CoFe2Ni3 (Cmmm) was studied in DFT-r2SCAN (remark: metallic, and in good metals electrons carry most of the heat), where its bulk over shear modulus equals 2.24, its longitudinal sound speed equals 6.08 km/s, its transverse sound speed equals 3.22 km/s, its mean sound speed equals 3.60 km/s, its Debye temperature equals 481 K and its minimum lattice thermal conductivity equals 1.4 W/(m K).